Calculated properties

N_O defect in amorphous InGaZnO₄, O site originally coordinated by Ga (1.89 Å), two Zn (2.07 and 2.15 Å) and In (2.13 Å) by DD-PBE0 (remark: a learned potential made the glass; not checked against measurements, and a related check on crystals missed; one site in one model) -> transition level below conduction band (+1/-1) 1.04 eV, transition level above valence band (+1/-1) 2.39 eV
N on O's site in amorphous In-Ga-Zn oxide (In:Ga:Zn = 3:2:1), at an O site originally bonded to Ga at 1.85 Å, Ga at 1.88 Å, In at 2.20 Å by DFT-r2SCAN (remark: a learned potential made the glass; not checked against measurements, and a related check on crystals missed; the RPA puts such levels lower in energy; one site in one model) -> transition level below conduction band (+1/-1) 0.45 eV
interstitial O₂ in amorphous In-Ga-O (In:Ga = 1:1), site bordering a void, geometry at charge 0: spin-triplet O₂, one O without metal bonds, the other with d(O–In) = 2.44 Å by DD-PBE0 (remark: a learned potential made the glass; not checked against measurements, and a related check on crystals missed; one site in one model) -> transition level below conduction band (0/-2) 1.21 eV, transition level below conduction band (0/-1) 1.54 eV, transition level below conduction band (-1/-2) 0.88 eV
V_OH defect (one H inside an O vacancy) in a-In-Ga-Zn-O with In:Ga:Zn = 5:1:3, avg. over sites by DFT-HSE06 (remark: a learned potential made the glass; not checked against measurements; the RPA puts such levels lower in energy; leaves out sites that trap nothing, so probably too deep for the whole film; some of its traps are shallow in r2SCAN, and may ionise in a larger cell) -> transition level below conduction band (+1/-1) -0.98 eV, transition level below conduction band (+1/-1, after any downhill hop at each charge) -1.24 eV
F_O defect in a-In-Ga-O (In/Ga = 1/5), O site originally coordinated by two Ga at 1.85 and 1.86 Å and one In at 2.18 Å by DFT-HSE06 (remark: a learned potential made the glass; not checked against measurements; one site in one model) -> transition level below conduction band (+1/-1) -0.36 eV
a-In-Ga-Zn-O (In:Ga:Zn = 5:1:6) containing an H_i defect, 162-atom supercell, sample 2 by DFT-r2SCAN (remark: a learned potential made the glass; not checked against measurements; the RPA puts such levels lower in energy) -> transition level below conduction band (+1/-1, between each charge's most stable site, counting only the hydride at -1) -1.00 eV
substitutional nitrogen impurity (N_O) in amorphous In-Ga-Zn-O of composition In:Ga:Zn = 3:1:2, where the removed O had bonds to Ga (1.85 Å), Zn (2.02 and 2.05 Å) and In (2.11 Å) by DFT-r2SCAN (remark: a learned potential made the glass; not checked against measurements, and a related check on crystals missed; a single hole may be bound too weakly; one site in one model) -> transition level below conduction band (0/-1) 0.37 eV, transition level above valence band (0/-1) 0.70 eV
a-In-Ga-Zn-O (In:Ga:Zn = 1:3:2) containing an O_i defect, site with a peroxide configuration at q = 0, O–Ga = 1.87 Å and O–Zn = 2.03 Å on one O, O–Zn = 2.13 Å and O–In = 2.20 Å on the other by HSE06 (relaxed in HSE06) (remark: a learned potential made the glass; not checked against measurements, and a related check on crystals missed; the RPA puts such levels lower in energy; one site in one model; includes a lasting rearrangement of the glass) -> transition level below conduction band (0/-2) 1.07 eV
interstitial O₂ molecule in amorphous In-Ga-Zn oxide (In:Ga:Zn = 4:1:1), site bordering a void, geometry at charge 0: spin-triplet O₂, one O without metal bonds, the other with d(O–In) = 2.59 Å by DFT-HSE06 (remark: a learned potential made the glass; not checked against measurements, and a related check on crystals missed; one site in one model) -> transition level below conduction band (0/-2) 0.44 eV, transition level below conduction band (0/-1) 0.75 eV, transition level below conduction band (-1/-2) 0.12 eV
substitutional nitrogen impurity (N_O) in amorphous In-Ga-Zn-O of composition In:Ga:Zn = 2:2:1, avg. over sites by HSE06 (relaxed in HSE06) (remark: a learned potential made the glass; not checked against measurements, and a related check on crystals missed; the RPA puts such levels lower in energy) -> transition level below conduction band (+1/-1) 0.88 eV
N_O defect in a-In-Ga-O (In/Ga = 3/1), O site originally coordinated by two Ga at 1.81 and 1.99 Å and one In at 2.10 Å by HISS (remark: a learned potential made the glass; not checked against measurements, and a related check on crystals missed; one site in one model; includes a lasting rearrangement of the glass) -> transition level below conduction band (+1/-1) 0.75 eV, transition level above valence band (+1/-1) 2.46 eV
F on O's site in amorphous In-Ga-Zn oxide (In:Ga:Zn = 4:2:3), at an O site originally bonded to Zn at 2.08 Å, In at 2.11 Å, In at 2.18 Å, In at 2.21 Å by HISS (remark: a learned potential made the glass; not checked against measurements; one site in one model) -> transition level below conduction band (+1/-1) -0.73 eV
N on O's site in amorphous In-Ga-Zn oxide (In:Ga:Zn = 2:1:1), at an O site originally bonded to Ga at 1.86 Å, Ga at 1.90 Å, In at 2.05 Å by HISS (remark: a learned potential made the glass; not checked against measurements, and a related check on crystals missed; one site in one model) -> transition level below conduction band (+1/-1) 1.12 eV, transition level above valence band (+1/-1) 2.27 eV
O interstitial in amorphous In-Ga-O (In:Ga = 1:2), where the defect of charge 0 is a peroxide species, first O coordinated to Ga at 1.95 Å and In at 2.18 Å, second to In at 2.14 and 2.15 Å by HISS (remark: a learned potential made the glass; not checked against measurements, and a related check on crystals missed; a single hole may be bound too weakly; one site in one model; includes a lasting rearrangement of the glass) -> transition level below conduction band (0/-1) 0.65 eV, transition level below conduction band (-1/-2) 2.03 eV, transition level above valence band (0/-1) 3.35 eV, transition level above valence band (-1/-2) 1.98 eV
N_O defect in amorphous Ga₂O₃, O site originally coordinated by three Ga atoms at 1.83, 1.90 and 1.93 Å by DD-PBE0 (remark: a learned potential made the glass; not checked against measurements, and a related check on crystals missed; a single hole may be bound too weakly; one site in one model) -> transition level below conduction band (+1/0) 2.28 eV, transition level below conduction band (0/-1) 1.89 eV, transition level above valence band (+1/0) 2.45 eV, transition level above valence band (0/-1) 2.84 eV
N on O's site in amorphous In-Ga-Zn oxide (In:Ga:Zn = 3:1:1), at an O site originally bonded to In at 2.12 Å, In at 2.24 Å, In at 2.34 Å, In at 2.37 Å by DFT-HSE06 (remark: a learned potential made the glass; not checked against measurements, and a related check on crystals missed; a single hole may be bound too weakly; one site in one model) -> transition level below conduction band (0/-1) 0.74 eV, transition level above valence band (0/-1) 1.45 eV
N_O defect in a-In-Zn-O (In/Zn = 1/5), on a fourfold-coordinated O site with Zn (2.02, 2.04, 2.05 Å) and In (2.30 Å) neighbors in the pristine host by DFT-HSE06 (remark: a learned potential made the glass; not checked against measurements, and a related check on crystals missed; the RPA puts such levels lower in energy; one site in one model) -> transition level below conduction band (+1/-1) 0.54 eV